DFT-HSE06 gives SrBiAsO6 (P312) (+1.2% biaxial strain in the (0001) plane) a theoretical smallest valence-to-conduction band gap at the same k-point of 3.268 eV, an energy difference ΔE with respect to the unstrained lattice of 3.804 meV per atom and a ⟨σ_∥⟩ (tension positive) of 3.555 GPa. AM05 predicts that Ir₈MnTi (P4/m) has a magnetic moment per atom of 0.30 Bohr magnetons per atom. r2SCAN+D3(BJ) predicts that H₃SBr (R3m) (uniaxial [11̄00] strain of -3%) (remark: doubtful: it relaxed to a cell whose proportions differ from the given one's by over 8%) has a wavenumber of the lowest-lying optical phonon at the Brillouin zone centre (negative if imaginary) of 116.4 1/cm. DFT-PBEsol gives NiIrMo₂ (P4/mmm) a Debye temperature derived from elastic moduli of 454.2 K.